Computed values

Within r2SCAN+rVV10, an adatom of F on free-standing monolayer GeSe (puckered) (remark: not checked against measurements) is found to have a binding energy of the free neutral atom to the sheet (positive if bound) of 3.41 eV.
Within HSE06, the Si adatom defect in free-standing monolayer InSe (remark: the same atoms are lower as another defect; not checked against measurements) is found to have a binding energy of the free neutral atom to the sheet (positive if bound) of 1.33 eV.
a single-atom Al adsorbate on the S face of unsupported Janus 2H MoSSe monolayer was studied in rev-vdW-DF2 (remark: depends on the cell's size; a carrier spreads over the cell; not checked against measurements), where its binding energy of the free neutral atom to the sheet (positive if bound) equals 1.82 eV.
Within rev-vdW-DF2, Pt adatom defect on a suspended 1T-ZrSe2 monolayer (remark: not checked against measurements) is found to have a binding energy of the free neutral atom to the sheet (positive if bound) of 5.02 eV.
an adsorbed Au atom on an isolated WS2 monolayer (2H polytype) with both in-plane lattice constants expanded by 2% was studied in r2SCAN+rVV10 (remark: not checked against measurements), where its binding energy of the free neutral atom to the sheet (positive if bound) equals 0.97 eV.
Within r2SCAN+rVV10, a single-atom F adsorbate on the S face of unsupported Janus 2H WSSe monolayer (remark: not checked against measurements) is found to have a binding energy of the free neutral atom to the sheet (positive if bound) of 1.38 eV.
cesium adatom on free-standing monolayer hexagonal BN was studied in r2SCAN+rVV10 (remark: the electrons may not be bound; not checked against measurements), where its binding energy of the free neutral atom to the sheet (positive if bound) equals 0.25 eV.